Within DFT (r2SCAN), CrFe3Rh12 [P4/mmm] is found to have a formation enthalpy of -0.12 eV atom⁻¹.

CrMnFe2 [Immm] was studied in DFT (r2SCAN), where its maximum ρλ over the transport axes equals 27.6 ×10⁻¹⁶ Ω m² and its transport spin polarization equals 21 %.

K2Li(SCN)3 [Pna21] was studied in DFT (r2SCAN), where its energy separation ΔE to the next valence band equals 0.00 eV.

Cs1 S2 Sm1 [#194] was studied in r²SCAN+rVV10, where its electron occupation of the 5p subshell per cesium atom equals 6.0, its occupied Cs 5p band centre relative to the VBM equals -7.79 eV, its electron occupation of the 5d subshell per samarium atom equals 1.8, its electron occupation of the 3p subshell per sulfur atom equals 4.9 and its occupied S 3p band centre relative to the VBM equals -1.22 eV.